DFT results

LC-ωPBE-D3(BJ)/SMD//B3LYP-D4 predicts that the aqueous cleavage of the P-O bond of PH(O)(OCH2CH3)-OCH2CH3 by acid hydrolysis with H3O⁺ (3 further explicit waters, etchant at 1 mol/L, associative path) (remark: this method missed its lab check; in ωB97M-V/SMD it lies below a neighboring minimum, so is no barrier from that side; probably too high, as the hydronium must stay beside the bond) has a Gibbs energy of the third transition state relative to the separated reactants (P-O breaks and H transfer, 25 °C) of 93.4 kJ/mol.
transition-state theory on optB88-vdW//r2SCAN+rVV10 predicts that the reaction Mo(CO)6 → Mo(CO)5* + CO* at a full inhibitor layer of trimethoxy(propyl)silane (bound by Si(nPr)(OMe)3 → SiC5H13O2* + CH2O* + ½ H2; 2.0 per nm²), less one molecule per cell, on bare Mo(110) (1.54 nm² cell, gas at 10 Pa) (remark: not checked against measurements; from a constrained structure, not a true saddle; the inhibitors move aside, over an unknown barrier; with estimated vibrations) has a log10 of the net rate per site in s⁻¹, ignoring competing reactions (150 °C) of 4.1, a log10 of the net rate per site in s⁻¹, ignoring competing reactions (250 °C) of 3.8 and a log10 of the net rate per site in s⁻¹, ignoring competing reactions (350 °C) of 3.5.
DD-r2SCAN gives N on O's site next to a vacancy of Y in cubic Y2O3 (space group Ia-3) (in its lowest form at each charge) (remark: not checked against measurements) a relaxation volume (charge 0) of 4.2 Å³.
ωB97M-V//PBE0-D3(BJ) gives the gas-phase reaction Cu2Cl2 → 2 CuCl (remark: not checked against measurements) a dissociation enthalpy at 298 K of 207.2 kJ/mol.
harmonic transition-state theory on rev-vdW-DF2 gives the reaction Ta(CH3)3(NH2)Cl2* + H* → Ta(CH3)2(NH2)Cl2* + CH4* on N-terminated ε-TaN(10-11) (remark: this method missed its lab check on barriers; the barrier may be far too high, as the path may not begin at the reactant's lowest pose; the path may not begin at the reactant's pose) a log10 of the backward rate constant in s⁻¹ (300 °C, per site at unit coverages) of -15.1.
r2SCAN-D4//PBE0-D3(BJ) gives the gas-phase reaction Ta2F10 → 2 TaF5 (remark: not checked against measurements) a dissociation enthalpy at 298 K of 100.7 kJ/mol.
transition-state theory on ωB97M-V//r2SCAN+rVV10 gives the reaction O-H* + Hf(NEtMe)4 → O-Hf(NEtMe)3* + HNEtMe (Hf(NEtMe)4 = tetrakis(ethylmethylamido)hafnium) at a full inhibitor layer of trimethoxy(propyl)silane (bound by Si(nPr)(OMe)3 + H* → SiC5H13O2* + CH4O; 2.5 per nm²) on amorphous HfO2 surface with an OH density of 6.7 nm⁻² (surface cell area 1.19 nm², p = 10 Pa) (remark: not checked against measurements; from a constrained structure, not a true saddle; one patch of a glass that a learned potential made; the final products' energy is unknown; with estimated vibrations) a log10 of the net rate per site in s⁻¹, ignoring competing reactions (150 °C) of -39.4, a log10 of the net rate per site in s⁻¹, ignoring competing reactions (250 °C) of -33.2 and a log10 of the net rate per site in s⁻¹, ignoring competing reactions (350 °C) of -29.0.
r2SCAN+rVV10 gives hydroxylated α-Al2O3(0001), with 15.3 bridging OH per nm², after replacing 5.1 OH per nm² by Br (1.37 nm² cell) (remark: a rebuilt layer, which a real surface needn't reach; from a provisional projection) a mean Br-Al ICOHP (added Br bonded to 1 Al) of -6.16 eV and a mean Br-Al bond order ICOBI (added Br bonded to 1 Al) of 0.82.
transition-state theory on rev-vdW-DF2//r2SCAN+rVV10 gives the reaction HfCp(NMe2)3 → C11H22HfN3* + H* (by C-H scission; HfCp(NMe2)3 = (cyclopentadienyl)tris(dimethylamido)hafnium) at a full inhibitor layer of N,N-dimethylaniline (bound by PhNMe2 → C8H10N* + ½ H2; 2.0 per nm²), less one molecule per cell, on bare W(110) (1.48 nm² cell, gas at 10 Pa) (remark: not checked against measurements; assumes that the H is carried off; with estimated vibrations) a log10 of the net rate per site in s⁻¹, ignoring competing reactions (150 °C) of 4.1, a log10 of the net rate per site in s⁻¹, ignoring competing reactions (250 °C) of 4.1 and a log10 of the net rate per site in s⁻¹, ignoring competing reactions (350 °C) of 3.6.
r²SCAN predicts that an In atom (bonded to 6 O; 3.87 Å from the defect) at an O vacancy holding two H (charge 0; as two H on metals; the missing O was bonded to 1 Ga and 3 Zn; nearest metals Ga at 1.8 Å, Zn at 2.0 Å, Zn at 2.2 Å, Zn at 2.2 Å and Ga at 3.0 Å) in amorphous In-Ga-Zn oxide (In:Ga:Zn = 1:3:2) (remark: not checked against measurements; a learned potential made the glass; with the core hole its sign may differ) has an initial-state In 1s binding-energy shift (relative to its element's mean in the defect-free film) of 0.32 eV and an initial-state In 1s binding-energy shift (relative to the same atom without the defect) of 0.23 eV.
r²SCAN predicts that a Zn atom (bonded to 4 O; 3.12 Å from the defect) at an O vacancy (charge 0; the missing O was bonded to 1 In and 3 Zn; nearest metals Zn at 1.8 Å, Zn at 1.8 Å, Zn at 1.8 Å, In at 2.2 Å and Zn at 3.1 Å) in In-Zn-O in the amorphous phase (In:Zn at. ratio 1:3) (remark: not checked against measurements; a learned potential made the glass; includes a lasting rearrangement of the glass; with the core hole its sign may differ) has an initial-state Zn 1s binding-energy shift (relative to its element's mean in the defect-free film) of -0.22 eV and an initial-state Zn 1s binding-energy shift (relative to the same atom without the defect) of 0.13 eV.
r²SCAN gives the (F_C–Si_C) defect complex in 4H-SiC (4H polytype, charge +3, C1 symmetry, atom: the defect's F, with 2 Si as neighbours) (remark: the structure may be metastable in r2SCAN) an on-site force constant (stiffest axis, with all other atoms held) of 9.11 eV/Å², an on-site force constant (middle axis, with all other atoms held) of 4.90 eV/Å² and an on-site force constant (softest axis, with all other atoms held) of 3.70 eV/Å².